According to RPBE + transition-state theory with a kT/h prefactor, a Si dangling bond (backed by three N) near the interface of Si3N4 on the polar faces of GaN (1.0 Å into the amorphous Si3N4 from interface 2, the N face, (000-1), of GaN against Si3N4, total charge 0, reaction: Si-H + H2O → Si-OH + H2) (remark: one path at one site in one model; not checked against measurements) has a log10 of the zero-point-energy-corrected forward reaction frequency in Hz (s⁻¹) at 125 °C of -6.9, a log10 of the zero-point-energy-corrected forward reaction frequency in Hz (s⁻¹) at 400 °C of 1.4, a log10 of the ZPE-corrected reverse rate constant in s⁻¹ at 125 °C of -4.0 and a log10 of the ZPE-corrected reverse rate constant in s⁻¹ at 400 °C of 3.2.